Calculated properties

Formula; Case; Theory; Remark; Shortest W–W bond length [Å]; max. W-W bond distance [Å]; Distance from surface W to the bonded Cl atom of the adsorbate [Å]
pristine tungsten (110) substrate; "surface W atom (bonded to 10 W, and to Cl of the adsorbate; 0.1 Å above the adsorbate-free surface's top heavy atom) beside intact adsorbed HCl, coverage = 0.88/nm2"; r2SCAN+rVV10; at best metastable, as a reacted form is lower; 2.74; 3.18; 2.67